{"formula": "pentamolybdenum trisilicide", "sg": "I4/mcm", "case": "Si excess of 0.2 at.%", "xc": "r2SCAN + dilute-defect thermodynamics", "remark": "this method missed its lab check on diffusion in compounds", "effective activation energy for Mo interstitial-mediated diffusion in the basal plane at 300 °C (formation + migration) [eV]": 7.52, "effective activation energy for Si interstitial-mediated diffusion in the basal plane at 300 °C (formation + migration) [eV]": 5.25}